DFT results

[r²SCAN] Si: silicon with 2 B added and 3 Si removed, in charge state −1, structure 00a8cc: relative energy (starting structure = 0) = -0.31 eV
[r2SCAN+rVV10] CsPdTe in C2/m: computed band gap = 0.68 eV
[r2SCAN+rVV10] BaAg4S3 in P-1: computed band gap = 1.19 eV
[r²SCAN] ScPd2Bi in Fm-3m: density = 10.30 g cm⁻³, decomposition energy ΔEd (compound minus competing phases) = 113 meV atom⁻¹, cohesive energy (E_coh) = 4.31 eV per atom, DOS(EF) = 0.32 per eV per atom
[r²SCAN] SrAl2O4 in P6322: density = 3.49 g cm⁻³, decomposition energy ΔEd (compound minus competing phases) = 44 meV atom⁻¹, cohesive energy (E_coh) = 6.18 eV per atom
[PBEsol] WSe2: monolayer WSe2 with 2 Nb added, and 1 Se and 2 W removed, structure f6469d: relative energy (starting structure = 0) = -0.08 eV
[r2SCAN+rVV10] CsPd3Te2 in P-3m1: E_form = -0.51 eV per atom
[HSE06+D3] CdI2-type magnesium iodide in P-3m1: E_form = -1.22 eV per atom [measured: formation enthalpy -86 kcal/mol, or -1.24 eV/atom (298 K)]
[r²SCAN] CsTaNbS4 in P21/m: E_form = -1.35 eV per atom
[r²SCAN] SrNdGaO4 in I4mm: bulk elastic modulus = 160 GPa
[r²SCAN] K2SiTeO6 in R3: average volume per atom = 13.5 Å^3/atom
[HSE06 with charge correction, with the valence edge from PBE+U shifted to HSE06] 10 nm layer of Ga24In12N36:Ca: Et − Ev = 0.4990 eV